First-principles data

hydroxylated α-quartz SiO2(0001) with 9.7 geminal silanols per nm², etch step (*O)2Si(OH)2 + HF(g) + HF(g) → (*O)2SiF(OH) + HF(g) + H2O(g) (HF replacing OH, with a second HF as the proton's relay), 1.44 nm² surface cell by ωB97M-V//r²SCAN+rVV10 with a CCSD(T) cluster correction (remark: r2SCAN+rVV10 missed its lab check on barriers) -> activation barrier (from the adsorbed state) 0.97 eV
Ge(111) with a monolayer of H (one on each outermost Ge atom), etch step (*Ge)SiH2(OH) + HF(g) + H2O(g) → *GeH + H2O(g) + SiH2F(OH)(g) (HF breaking the last Si-Ge back bond, with H2O as the proton's relay), 1.25 nm² surface cell by r²SCAN+rVV10 (remark: this method missed its lab check on barriers) -> activation barrier (from the adsorbed state) 0.95 eV, transition-state energy (relative to the separated reactants) -0.01 eV, reverse barrier (from the adsorbed products) 1.53 eV
β-Si3N4(0001) with 6.0 F and 6.0 NH per nm², etch step (*N)2SiF2 + HF(g) + HF(g) → (*N)SiF3 + *NH + HF(g) (HF breaking the Si-N back bond, with a second HF as the proton's relay; once the site has reacted with 1 HF; the site also has a dative bond to *NH2), 1.50 nm² cell by HSE06-D3(BJ)//r²SCAN+rVV10 with a ωB97M-V cluster correction (remark: r2SCAN+rVV10 missed its lab check on barriers; a higher saddle may lie on the way; a lower path may exist) -> activation barrier (from the adsorbed state) 1.60 eV, transition-state energy (relative to the separated reactants) 0.62 eV